Calculated properties

* Zn2ScAl3O8 (R-3m): WC E$_{form}$ -2.90 eV per atom
* wurtzite InN (P63mc): WC (remark: doubtful: it includes the strain energy of another functional's geometry) E$_{form}$ -0.15 eV per atom [lab value: formation enthalpy = -21 kJ/mol (wurtzite, 298 K)]
* Na$_2$ZnCr$_2$O$_6$ (Fdd2, orthorhombic): PBE+U E$_{form}$ -1.94 eV per atom
* Al$_3$PAs$_2$ (I$\bar{4}$m2, tetragonal): PBE+D3(BJ) E$_{form}$ -0.46 eV per atom
* TaSnPt$_2$Se$_8$ (P2/m, monoclinic): vdW-DF-C09 E$_{form}$ -0.39 eV per atom
* Sc$_3$MoN (Pm$\bar{3}$m, cubic): PBEsol E$_{form}$ -0.60 eV per atom
* FeSnN$_2$ (P3m1, trigonal): r2SCAN (remark: doubtful: it includes the strain energy of another functional's geometry) E$_{form}$ 0.41 eV per atom
* ZrSiC$_2$ (R3m, rhombohedral): r²SCAN+rVV10 (remark: doubtful: it includes the strain energy of another functional's geometry) E$_{form}$ -0.09 eV per atom
* PtCrSTe (R3m, rhombohedral): vdW-DF-cx (remark: doubtful: it includes the strain energy of another functional's geometry) E$_{form}$ -0.09 eV per atom
* Al$_3$B$_5$P$_8$ (P3m1, trigonal): SevenNet-0 (machine-learned potential) (remark: doubtful: it includes the strain energy of another functional's geometry) E$_{form}$ -0.04 eV per atom
* PbIn$_2$S$_2$Te$_2$ (R3m, rhombohedral): rev-vdW-DF2 E$_{form}$ -0.18 eV per atom
* WVC$_2$ (P3m1, trigonal): PBEsol E$_{form}$ 0.30 eV per atom
* LaOs4As12 (Im-3): PBE E$_{form}$ -0.36 eV per atom
* Y$_2$TlGaO$_6$ (R3, rhombohedral): r2SCAN E$_{form}$ -2.61 eV per atom
* Pd$_2$InGe (Pmn2$_1$, orthorhombic): r2SCAN E$_{form}$ -0.48 eV per atom
* WMoN$_2$ (Pmm2, orthorhombic): LDA (remark: doubtful: it includes the strain energy of another functional's geometry) E$_{form}$ -0.65 eV per atom
* HfTiSi$_2$ (Cmmm, orthorhombic): r2SCAN (remark: doubtful: it includes the strain energy of another functional's geometry) E$_{form}$ -0.45 eV per atom
* Mn$_6$ZnSnC$_2$ (P4/mmm, tetragonal): SCAN (remark: doubtful: it includes the strain energy of another functional's geometry) E$_{form}$ 0.07 eV per atom
* In$_2$TeSe (R3m, rhombohedral): PBE+D3(BJ) E$_{form}$ -0.36 eV per atom
* NaBCl$_4$ (Cmcm, orthorhombic): PBE+D3(BJ) E$_{form}$ -1.38 eV per atom
* In6P4SbAs (Cm): PBEsol E$_{form}$ -0.17 eV per atom
* ordered W0.5Mo0.5PCl (#187): LDA (remark: doubtful: it includes the strain energy of another functional's geometry) E$_{form}$ -0.19 eV per atom
* ZrTi$_2$PdSi$_4$ (Pm, monoclinic): revPBE E$_{form}$ -0.59 eV per atom
* Si$_2$SSe$_3$ (C2, monoclinic): LAK (remark: doubtful: it includes the strain energy of another functional's geometry) E$_{form}$ -0.52 eV per atom